Calculated properties

When ruthenium at the gallium position in wurtzite GaN in P6₃mc, No. 186 is calculated with HSE06 (remark: further charges may be stable), the PL FWHM (300 K, hole capture, initial charge 0) is 0.53 eV. We ran r2SCAN with HSE06 band edges on lanthanum at the strontium position in SrZr(PO₄)₂ in P1̄, No. 2 (remark: further charges may be stable) and found that its PL FWHM (300 K, hole capture, initial charge 0) is 0.73 eV. When a lithium vacancy in Li₃SbO₄ in P2/c, No. 13 (Wyckoff position 2f (0.5, 0.89, 0.25)) is calculated with r2SCAN with HSE06 band edges (remark: further charges may be stable), the free-to-bound emission linewidth at room temperature (electron capture in charge state 0) is 0.76 eV. When chromium at the germanium position in α-quartz GeO₂ is calculated with HSE06, the free-to-bound emission linewidth at room temperature (electron capture in charge state +1) is 0.81 eV.